r2SCAN meta-GGA gives a vacancy–hydrogen defect pair (V_Hf–H_i) in hafnon (HfO4Si) (charge -3, C1 symmetry, atom: the defect's H, with 1 O as neighbours) a H···O distance to the nearest acceptor that the O–H bond points toward of 2.19 Å, an oxygen–oxygen distance from the donor to the closest acceptor that its O–H bond points towards of 2.92 Å and an O-H···O angle to the nearest acceptor that the O-H bond points toward of 131 deg. r2SCAN meta-GGA gives Ga on In's site next to interstitial H in bixbyite In2O3 in Ia-3 (charge +1, C1 symmetry, atom: the defect's H, with 1 O as neighbours) a H···O distance to the nearest acceptor that the O–H bond points toward of 1.78 Å, an oxygen–oxygen distance from the donor to the closest acceptor that its O–H bond points towards of 2.57 Å and an O-H···O angle to the nearest acceptor that the O-H bond points toward of 135 deg. PBEsol at r2SCAN's lattice gives a nitrogen–hydrogen defect pair (N_O–H_i) in m-O2Zr (C1-symmetric defect at the 3-fold O site, q = +2) a H...O separation between the hydrogen of the defect and the closest acceptor it points towards of 2.12 Å and a N–H bond length at the defect of 1.038 Å. r2SCAN meta-GGA predicts that hydrogen in an interstitial position (H_i) in hafnium zirconium oxide (HfZrO4) in Pc, #7 (polar orthorhombic phase, Hf and Zr in alternate (001) planes, charge +1, C1 symmetry, atom: the defect's H, with 1 O, 1 Zr and 1 Hf as neighbours) has a H···O distance to the nearest acceptor that the O–H bond points toward of 1.99 Å, an oxygen–oxygen distance from the donor to the closest acceptor that its O–H bond points towards of 2.73 Å and an O-H···O angle to the nearest acceptor that the O-H bond points toward of 131 deg. r2SCAN meta-GGA predicts that a boron–hydrogen defect pair (B_Si–H_i) in α-quartz O2Si in P3221, #154 (charge 0, C1 symmetry, atom: the defect's H, with 1 O as neighbours) has a H···O distance to the nearest acceptor that the O–H bond points toward of 2.25 Å, an oxygen–oxygen distance from the donor to the closest acceptor that its O–H bond points towards of 3.18 Å and an O-H···O angle to the nearest acceptor that the O-H bond points toward of 162 deg. r2SCAN meta-GGA gives Y on Hf's site next to interstitial H in monoclinic HfO2 in P21/c (charge 0, C1 symmetry, atom: the defect's H, with 1 O, 1 Hf and 1 Y as neighbours) a H···O distance to the nearest acceptor that the O–H bond points toward of 1.9 Å, an oxygen–oxygen distance from the donor to the closest acceptor that its O–H bond points towards of 2.56 Å and an O-H···O angle to the nearest acceptor that the O-H bond points toward of 123 deg. r2SCAN meta-GGA gives a calcium–hydrogen defect pair (Ca_Al–H_i) in α-Al2O3 (charge +2, C1 symmetry, atom: the defect's H, with 1 O as neighbours) a H···O distance to the nearest acceptor that the O–H bond points toward of 1.77 Å, an oxygen–oxygen distance from the donor to the closest acceptor that its O–H bond points towards of 2.57 Å and an O-H···O angle to the nearest acceptor that the O-H bond points toward of 136 deg. r2SCAN meta-GGA predicts that hydrogen in an interstitial position (H_i) in A-La2O3 (charge +1, Cs symmetry, atom: the defect's H, with 1 O and 3 La as neighbours) (remark: the structure may be metastable in r2SCAN) has a H···O distance to the nearest acceptor that the O–H bond points toward of 2 Å, an oxygen–oxygen distance from the donor to the closest acceptor that its O–H bond points towards of 2.95 Å and an O-H···O angle to the nearest acceptor that the O-H bond points toward of 164 deg.